[r2SCAN with HSE06 band edges] Ag3Cu3P2S8 [P1], Ho on Ag's site, site 1a at 0.48 0.3 0.49, in the growth that favours it most: formation energy with Fermi level at valence band top (charge +2) = 0.52 eV, formation energy with Fermi level at valence band top (charge +1) = 1.66 eV, formation energy with Fermi level at valence band top (charge 0) = 2.88 eV, formation energy with Fermi level at valence band top (charge -1) = 5.22 eV, formation energy with Fermi level at valence band top (charge -2) = 7.09 eV
[r2SCAN meta-GGA] beta-Ga₂O₃ [C2/m], C-Ga pair (C_O–Gaᵢ): metastable transition level above valence band (+5/+4) = 0.93 eV, metastable transition level above valence band (+4/+3) = 0.51 eV, metastable transition level above valence band (+3/+2) = 1.08 eV, metastable transition level above valence band (+2/+1) = 1.02 eV
[r2SCAN with HSE06 band edges] double perovskite MoO₆Sr₂Zn [I4/m], Al dopant on a Zn site (AlZn) (remark: further charges may be stable): emission width at 300 K (hole capture at charge 0) = 0.59 eV
[r2SCAN meta-GGA] HgMo₆S₈ Chevrel phase(011̄2) slab, terminated by S over S and Mo: surface energy = 0.49 J/m2
[r2SCAN with HSE06 band edges] wurtzite-stannite Cu2ZnGeS4 [Pmn21], Mg on Cu's site, in the growth that favours it most: formation energy with Fermi level at valence band top (charge +1) = 0.06 eV
[HSE06 hybrid DFT] BiGaIr₂S₆ [P2₁/m], missing S atom (VS), 2e site (0.05, 0.25, 0.8) (remark: further charges may be stable): transition level above valence band (+1/0) = 0.09 eV, transition level below conduction band (+1/0) = 1.55 eV, transition level above valence band (0/-2) = 0.89 eV, transition level below conduction band (0/-2) = 0.75 eV
[r2SCAN+rVV10 with HSE06 band edges] ZnAlSbTe [R3m], Li on Zn's site, in the growth that favours it most: formation energy with Fermi level in mid gap = 0.10 eV
[HSE06 hybrid DFT] AsCa₄OP [I4mm], C dopant on a P site (CP): transition level above valence band (+1/0) = 0.39 eV, transition level below conduction band (+1/0) = 1.64 eV, transition level above valence band (0/-1) = 0.98 eV, transition level below conduction band (0/-1) = 1.05 eV
[r2SCAN meta-GGA] SV [Cmcm]: net magnetic moment = 0.00 μB/atom
[r2SCAN meta-GGA] diamond-cubic Si [Fd3̄m], migration of the B interstitial, singly positive: migration barrier (in all three dimensions) = 0.74 eV
[r2SCAN with HSE06 band edges] La₂O₇Si₂ [P1], Zr dopant on a La site (ZrLa), position 1a, x/a = 0.31, y/b = 0.0, z/c = 0.49 (remark: further charges may be stable): transition level above valence band (+1/0) = 4.96 eV, transition level below conduction band (+1/0) = 1.20 eV
[HSE06 hybrid DFT] BaCaCuF₆(0 1 0) slab [Imma], terminated by a half-occupied layer of F over Cu, from the bulk band edges: electron affinity = 3.17 eV
[r2SCAN+rVV10 with HSE06 band edges] In₂Li₂Se₆Si [Cc], Cr dopant on a Li site (CrLi), position 4a, x/a = 0, y/b = 0.1, z/c = 0: unpaired electrons (charge +2) = 3, unpaired electrons (charge +1) = 4, unpaired electrons (charge 0) = 5
[r2SCAN meta-GGA] Al₄Sr [I4/mmm], S in dilute solid solution (remark: it replaces Al): heat of solution at saturation = 2.77 eV, change of volume = 6.4 Å³ per solute atom, strongest binding with a neighbouring vacancy = 0.69 eV
[r2SCAN meta-GGA] ordered TiGe₀.₇₅Si₀.₂₅ [P2₁/m], P in dilute solid solution (remark: it replaces Ge; with a chemical potential of 0.0 eV for the replaced atom): heat of solution from its element = -0.87 eV
[r2SCAN meta-GGA] alpha-quartz SiO2 [P3221], C on O's site next to Hf on Si's site (remark: C_O–Hf_Si(-1) has rearranged away from the named sites; C_O–Hf_Si(-2) has rearranged away from the named sites): transition level above valence band (-1/-2) = 4.13 eV
[r2SCAN+U] CaMn₂O₄(0 1 0) slab [Pbcm], terminated by 2 O over 2 Mn: outer atoms move out from slab middle (O) = -0.15 Å
[r2SCAN+rVV10] AuSe₂Sn₃(1 1 0) slab [I4/mmm], terminated by AuSe2Sn3 over AuSe2Sn3: surface energy = 0.42 J/m2
[r2SCAN with HSE06 band edges] krieselite (Al₂F₂GeO₄), S dopant on a F site (SF) (remark: further charges may be stable): zero phonon line (hole capture at charge -1) = 3.92 eV, relaxation energy (hole capture at charge -1) = 1.02 eV, mean phonon energy (hole capture at charge -1) = 70 meV, lower bound on the Huang Rhys factor (hole capture at charge -1) = 14.5, classical barrier to nonradiative capture (hole capture at charge -1) = 2.06 eV, emission peak if radiative (hole capture at charge -1) = 2.90 eV
[r2SCAN meta-GGA] LaNiRuSi₂(1 0 3) slab [I4̄m2], terminated by Ni over Si and, on the other side, terminated by Ru over Si: mean surface energy = 1.41 J/m², mean tensile surface stress averaged over directions = 0.5 N/m
[r2SCAN meta-GGA] Sr2CuF6 [Cmce], (110) surface, ending in half a plane of F over Sr: moment within spheres of topmost atoms (Cu) = 0.75 μB
[r2SCAN with HSE06 band edges] NaO₄PZn [P2₁/c], Zn-on-Na antisite (ZnNa), under the most favorable growth conditions for the defect: formation energy with Fermi level at valence band top (charge +1) = -2.97 eV, formation energy with Fermi level at valence band top (charge 0) = 1.80 eV, formation energy with Fermi level at valence band top (charge -1) = 6.66 eV
[r2SCAN meta-GGA] L12 Al₃Li(1 1 1) slab, terminated by Al3Li over Al3Li: outer atoms move out from slab middle (Li) = 0.13 Å, outer atoms move out from slab middle (Al) = -0.06 Å
[r2SCAN with HSE06 band edges] BaF₄Mg [Cmc2₁], interstitial Mg (Mgᵢ), under the most favorable growth conditions for the defect (remark: further charges may be stable): formation energy with Fermi level at valence band top (charge +2) = -12.74 eV, formation energy with Fermi level at valence band top (charge +1) = -4.79 eV, formation energy with Fermi level at valence band top (charge 0) = 4.09 eV
[r2SCAN meta-GGA] LaNiSn [Pnma], neutral missing La atom (VLa), La-rich growth conditions: unrelaxed formation energy = 3.41 eV, change of net moment = 0.0 μB
[r2SCAN with HSE06 band edges] MgSnP2 [I-42d], C on P's site (remark: further charges may be stable): unpaired electrons (charge 0) = 1, unpaired electrons (charge -1) = 0.00
[r2SCAN meta-GGA] As₃Be₂Ge₂P [C2], neutral missing Be atom (VBe), Be-rich growth conditions: unrelaxed formation energy = 2.98 eV, change of net moment = 0.0 μB
[r2SCAN+rVV10 with HSE06 band edges] Bi₂Se₃ [C2/m], Ni dopant on a Bi site (NiBi), on the 4i (0.02, 0, 0.29) site: zero phonon line (electron capture at charge 0) = 0.43 eV, relaxation energy (electron capture at charge 0) = 0.39 eV, mean phonon energy (electron capture at charge 0) = 16 meV, lower bound on the Huang Rhys factor (electron capture at charge 0) = 24.8, classical barrier to nonradiative capture (electron capture at charge 0) = 0.00 eV
[HSE06 hybrid DFT] 3C-SiC [F-43m], Ru on Si's site: transition level above valence band (+2/+1) = 0.03 eV, transition level below conduction band (+2/+1) = 2.20 eV, transition level above valence band (+1/0) = 0.80 eV, transition level below conduction band (+1/0) = 1.43 eV
[HSE06 hybrid DFT] zinc-blende AsGa, migration of the B interstitial, singly positive: migration barrier (in all three dimensions) = 0.79 eV
[r2SCAN meta-GGA] BaO₈Sr₂V₂(011̄5) slab [R3̄m], terminated by 3 O over O, from the bulk band edges: electron affinity = 2.78 eV
[HSE06 hybrid DFT] Cu₂ZnSiSe₂.₅S₁.₅ [Pmn2₁], randomly mixed alloy: computed band gap with spin-orbit coupling = 1.97 eV, computed gap bowing = 0.29 eV